Simulation summary

single Mo adatom on Cu(111) with Au in a quarter of its top layer
functional: r2SCAN+rVV10
remark: not checked against measurements; the added element's arrangement is assumed
activation energy for adatom hopping along the easiest direction: 0.175 eV

the reaction Ni(acac)2(g) + 2 SiH2I2(g) → NiSi2(s) + 3 C2H2(g) + 4 CO(g) + 4 H2(g) + 4 HI(g), acac: acetylacetonate
functional: ωB97M(2) with measured sublimation enthalpies and rev-vdW-DF2's formation energy of the solid
remark: the same calculation in ωB97M-V missed its lab check
ΔH_rxn(298 K): 12.10 eV

Si-F scission by OH⁻ (aq., Si(SiH3)3-F cluster for post-halogen-etch Si), no further explicit waters, etchant at 1 mol/L, associative path
functional: B3LYP-D4/C-PCM
remark: this method missed its lab check; with so few waters the separated reactants lie too high, so the etchant seems too reactive
ΔG at 25 °C from the lower to the upper of the two points defining the ωB97M-V barrier: 16.3 kJ mol⁻¹

decomposition of surface-bound CH3OH to surface-bound CH3O and hydrogen adatom on Ni(111)
functional: optB88-vdW//rev-vdW-DF2
remark: not checked against measurements
reaction energy at infinite separation of the adsorbed species: -0.56 eV

InGaZnO4 in P2/m, W on In's site next to a vacancy of Zn, Ga and Zn ordered in rows, charge +2, spin 1/2, on the In site with 6 O at a mean 2.19 Å, about C1 symmetry, nucleus: Ga with 5 O at 1.87 to 2.18 Å, 1.87 Å from the atom with the most spin
functional: HSE
remark: not fully relaxed; the isotropic part lacks core polarization
Fermi contact term for ⁶⁹Ga: -102 MHz
⁶⁹Ga anisotropic hyperfine parameter b (A∥ = a + 2b): -0.72 MHz

gas-phase reaction cyclo[CH(CH2CH3)CH2CH2CH2CH2CH2] → cyclo[C(CH2CH3)CH2CH2CH2CH2CH] + H2
functional: transition-state theory on ωB97M(2)//ωB97M-V with Lindemann falloff
remark: the same calculation in ωB97M-V missed its lab check on main-group rates
log10 of the first-order rate constant in s⁻¹ at 300 °C under 100 Pa of N2: -27.8

rutile TiO2 with 1 Mg for Ti and 1 O vacancy in 8 formula units, lowest arrangement found, (110) film clamped to the lattice of SnO2, space group P1
functional: GGA-PBEsol
remark: not checked against measurements; for one orientation of the dopants
lowest zone-centre optical mode frequency (23-atom cell, LO–TO splitting neglected): 54 cm-1
max. optical phonon freq. at Γ (23-atom cell, no NAC): 818 cm-1

α-cristobalite SiO2(101) surface with 4.9 single silanol groups per nm², F atom (in F4HW; bonded to W; accepting an H bond from O; one of 4 alike) of the adsorbed product of the step O-WF5* + Si2H6 → O-WHF4* + SiH2(SiH3)F (earlier: WF6 binds at O-H and loses F as HF), coverage 0.61 × 10¹⁴ cm⁻²
functional: r2SCAN+rVV10
remark: the product may have lower forms
d_F-W: 1.90 Å
length of the hydrogen bond accepted from oxygen, measured between H and the acceptor: 2.07 Å
perpendicular height above the outermost heavy atom of the adsorbate-free substrate: 1.8 Å